With OFR2, we obtain for WOBr3 [C2/m] (+2% uniaxial strain along [100], other dimensions held) a density of states N(E) averaged over approximately E_F ± 0.2 eV of 0.940 states/eV per atom.

With WC, we obtain for LaPtAs [I41md] (biaxially strained by +3% in the (110) plane) a density of states N(E) averaged over approximately E_F ± 0.2 eV of 0.500 states/eV per atom.

With HSE12s, we obtain for Ta2MoN3 [R32] a density of states N(E) averaged over approximately E_F ± 0.2 eV of 0.319 states/eV per atom.

With optB86b-vdW, we obtain for Zr2SSe2Te [P3m1] (on the lattice of Ge2SSe2Te) a density of states N(E) averaged over approximately E_F ± 0.2 eV of 0.326 states/eV per atom.

Calculations on Ni2Au [I4/mmm] with r2SCAN+SOC yield a density of states N(E) averaged over approximately E_F ± 0.2 eV of 0.905 states/eV per atom, a highest spin moment of any atom of 0.702 μB and a maximum magnitude of the site-projected orbital moment of 0.053 μB.

With r2SCAN+rVV10, we obtain for Ta2RuN [P-6m2] a density of states N(E) averaged over approximately E_F ± 0.2 eV of 0.851 states/eV per atom, an average band velocity magnitude at E_F of 2.956 10⁵ m/s, a free-carrier plasma energy averaged over all directions of 4.583 eV, a Drude plasma frequency for light polarized in the basal plane of 5.317 eV, a Drude ħω_p (c-axis component) of 2.547 eV and a directionally averaged resistivity–mean free path product of 9.244 10⁻¹⁶ Ω m².

Calculations on Cu3Au-type TiPt3 (using the HfPt3 cell parameters) with r2SCAN+SOC yield a density of states N(E) averaged over approximately E_F ± 0.2 eV of 0.368 states/eV per atom.

With rev-vdW-DF2, we obtain for CoPt2Pd2 [I4mm] a density of states N(E) averaged over approximately E_F ± 0.2 eV of 1.324 states/eV per atom, a spin polarization P close to the Fermi level of -22.22 % and a highest spin moment of any atom of 1.949 μB.